* In₂NP (space group Pmc2₁, #26): DFT-HSE06 (remark: doubtful: it includes the strain energy of another functional's geometry) formation energy from the elements 0.0 eV atom⁻¹
* Cu3Au-type PdCu₃: DFT-PBEsol near-Fermi-level density of states (DOS, window half-width ≈ 0.2 eV) 0.385 states/eV per atom, Fermi velocity averaged over the Fermi surface 6.891 10⁵ m/s
* NaSnP (space group R3m): DFT-PBEsol electron effective mass 0.26 m_e
* HfIrPdIn (space group F-43m): rMS-RPBEl formation energy from the elements -0.7 eV atom⁻¹
* Hf₂TiFe₆Sn₃ (space group Immm, #71): DFT-r2SCAN calculated density 10.66 g/cm3, avg. NN distance rNN 2.618 Å, unit cell dimension a 4.317 Å, cell parameter along the b axis 6.108 Å, lattice parameter c 12.95 Å, mean bond length at the Ti site for 8-fold coordination 2.612 Å
* SnGeSi₄ (space group P3m1, #156), at a pressure of 2 GPa: DFT-PBEsol cell volume per atom 22 Å³/atom
* Ti₃MoSi₂ (space group Fmm2, #42): DFT-r2SCAN formation energy from the elements -0.7 eV atom⁻¹
* full-Heusler MnCo₂Si, +1.5% (110) biaxial strain: MACE-MPA-0 (machine-learned potential) (remark: without LO-TO splitting) highest optical phonon frequency at Γ 319 cm-1
* ScAuS₂ (space group R3̄m, #166): vdW-DF3-opt1 electron effective mass 0.36 m_e
* AuRhSe₂ (space group R3̄m, #166): DFT-PBEsol lowest optical phonon frequency at Γ (imaginary shown as negative) 64.78 cm-1
* Cs2AuCuSe2 (space group C2/m): DFT-PBEsol cell volume per atom 37 Å³/atom
* HfZrSn₂O₈ (space group C2, #5): SevenNet-l3i5 (machine-learned potential) formation energy from the elements -2.5 eV atom⁻¹
* MgNi₂Zn₃ (space group P6/mmm, #191): HISS incompressibility 105 GPa
* Mg3ZnGe2O8 (space group R-3m): DFT-PBEsol transverse acoustic velocity vT in polycrystalline form 4.358 km/s, Debye characteristic temperature from elastic data 667.2 K
* Mg₂NiCu (space group P4/mmm, #123): DFT-PBEsol room-temperature resistivity 6 μΩ-cm
* Sr₂Pd₂Ag (space group Immm, #71), +1.5% shear deformation between [010] and [100]: optB88-vdW theoretical E_gap 0.0 eV